DFT results

HfZrO4 (Pc), Sr on Hf's site, net spin 2 μB at charge +2 and 1 μB at charge +1
functional: r2SCAN
remark: the same atoms are lower as another defect; the host also self-traps holes; such energies were too low in their lab check
E_opt (vertical), hole photoionization to the valence band from charge +2: 1.06 eV

monoclinic HfO2 (P21/c), W on Hf's site next to interstitial H, net spin 2 μB at charge -1 and 1 μB at charge -2, in a metastable form at charge -1
functional: HISS
remark: such values missed their lab check
vertical defect-to-conduction-band transition energy, initial charge -2: 2.57 eV

anatase (titania), substitutional Sc on the Ti site (ScTi), spin magnetic moments of 0 and 1 μB in charge states +1 and 0, respectively
functional: r2SCAN
remark: the same atoms are lower as another defect; the spin is unsure; may be a broken-symmetry spin state; the host also self-traps holes; such energies were too low in their lab check
E_opt (vertical), hole photoionization to the valence band from charge +1: 1.01 eV

4H-silicon carbide, pair made of an O interstitial defect and a H interstitial defect (Oᵢ–Hᵢ), total magnetic moment 1 μB for q = 0 and 0 μB for q = -1, metastable configuration at q = -1
functional: DD-r2SCAN
remark: one charge is never the lowest (negative U); such values missed their lab check
vertical defect-to-conduction-band transition energy, initial charge -1: 0.93 eV
vertical emission energy for recombination of a valence band hole with the defect in charge state -1: 2.57 eV